Task: estimate the r²SCAN result for the (010) surface of HgTl2SnI4 in C2/m (9.3 Å film).
Answer: conduction band minimum below the vacuum level 3.32 eV

Task: estimate the r²SCAN result for Mn2Fe3Co6Ge in Immm.
Answer: total magnetic moment per atom 2.00 μB/atom

Task: estimate the PET-OMAD-S (machine-learned potential) result for a (11-20) slab of CaYCu2Ge2 in P-3m1 (8.4 Å film).
Answer: surface formation energy 1.28 J m-2

Q: What does GGA-PBEsol give for Hf5ZrVSb2 in Amm2?
A: The average nearest-neighbor distance around Hf (CN = 2) is 2.836 Å.

Task: estimate the HSE result for the (11-20) surface of Na2ThF6 in P-31m (5.6 Å film).
Answer: mean nearest-neighbour (NN) spacing 2.207 Å, distance between the top and bottom atomic planes of the slab 3.983 Å and minimum nearest-neighbour distance 2.169 Å

Q: What does r²SCAN give for Sc substituting for Y (next to 6 Te) in Y5PtTe4 in Fmmm (1 in 15)?
A: The lattice constant a is 6.021 Å, the lattice constant b is 6.026 Å, the unit-cell edge length c is 31.06 Å and the per-atom volume change ΔV/V0 is -0.796 %.

Q: What does MACE-MPA-0 (machine-learned potential) give for La2Ru2Al in C2/c?
A: The G_Hill is 17.38 GPa, the polycrystalline Young's modulus (Hill) is 48.78 GPa, the νH is 0.403, the vL (polycrystal) is 3.758 km/s, the polycrystalline shear wave velocity is 1.513 km/s and the Debye temperature derived from elastic moduli is 181.6 K.

Task: estimate the GGA-PBEsol result for MgCdHg2Se4 in P-1.
Answer: volume per atom 25.2 Å³/atom

Task: estimate the GGA-PBEsol result for Ba2SnTe3 in C2/c.
Answer: formation enthalpy -1.24 eV/atom

Task: estimate the r2SCAN+rVV10 result for a nanosheet of Cu2SnCl6 in R3 (2 layers).
Answer: computed energy gap 1.15 eV

Task: estimate the r2SCAN+rVV10 result for Fe at the Cu position (Fe(Cu)) in TiNiCuZn in F-43m (1 in 8).
Answer: average DOS within approximately ±0.4 eV of the Fermi level 0.621 states/eV per atom

Task: estimate the HSE result for Ag7Cu2 in R-3 (remark: doubtful).
Answer: average DOS within approximately ±0.4 eV of the Fermi level 0.202 states/eV per atom